Within PET-OMAD-S+D3(BJ) (machine-learned potential), CsRbCu4V2S8 (space group Pm) is found to have an average volume per atom of 20.7 Å^3/atom.
Within PET-OMAD-S (machine-learned potential), NbS (space group P-6m2) (remark: without LO-TO splitting) is found to have an ω_max(Γ) of 362 cm^-1.